DFT results

According to the study of doping limits (r²SCAN+rVV10, against HSE06's band edges), Sr2AuBi in #225 has an n-type Fermi-level pinning position below the conduction band edge of -0.31 eV, a VBM-referenced Fermi energy at the hole-doping limit of -0.06 eV and a larger of the n-type and p-type doping limits of -0.06 eV.
According to the study of doping limits (r²SCAN+rVV10, against HSE06's band edges), Bi4Te3Se3 in R3m has an n-type Fermi-level pinning position below the conduction band edge of -0.32 eV.
At the the study of doping limits (r²SCAN, against HSE06's band edges) level, Co2Si-type distrontium germanide shows an n-type Fermi-level pinning position below the conduction band edge of -0.612 eV and a VBM-referenced Fermi energy at the hole-doping limit of -0.29 eV.
According to the study of doping limits (r²SCAN+rVV10, against HSE06's band edges), Er2TeS2 in #62 has an n-type Fermi-level pinning position below the conduction band edge of -1.00 eV.
At the the study of doping limits (r²SCAN+rVV10, against HSE06's band edges) level, K2PdC2 in #164 shows an n-type Fermi-level pinning position below the conduction band edge of -0.89 eV, a VBM-referenced Fermi energy at the hole-doping limit of 1.21 eV and a larger of the n-type and p-type doping limits of 1.21 eV.
At the the study of doping limits (r²SCAN+rVV10, against HSE06's band edges) level, MgHg2Te3 in #9 shows an n-type Fermi-level pinning position below the conduction band edge of -0.087 eV and a VBM-referenced Fermi energy at the hole-doping limit of 0.02 eV.
At the the study of doping limits (r²SCAN, against HSE06's band edges) level, HgGa4P4Se in R3m shows an n-type Fermi-level pinning position below the conduction band edge of 0.64 eV, a VBM-referenced Fermi energy at the hole-doping limit of 0.54 eV and a larger of the n-type and p-type doping limits of 0.64 eV.
At the the study of doping limits (r²SCAN, against HSE06's band edges) level, SrSi7As10 in P1 shows an n-type Fermi-level pinning position below the conduction band edge of -0.10 eV, a VBM-referenced Fermi energy at the hole-doping limit of 0.21 eV and a minimum of the electron and hole doping limits of -0.10 eV.